Calculated properties

Formula  Case  Theory  Remark  a-axis Born effective charge averaged over the Ti atoms [e]  bb component of the Born effective charge tensor averaged over Ti sites [e]  Mean Born effective charge Z*_cc of Ti [e]  a-axis Born effective charge averaged over the Ga atoms [e]  bb component of the Born effective charge tensor averaged over Ga sites [e]  Mean Born effective charge Z*_cc of Ga [e]
rutile TiO2 with 2 Ga for Ti and 1 W for Ti in 16 formula units  lowest arrangement found, stress-free, space group Fmm2, the ideal rutile cell's axes a ≤ b  PBEsol on r2SCAN+rVV10 geometries  not checked against measurements  5.98  5.98  7.43  3.99  3.99  3.93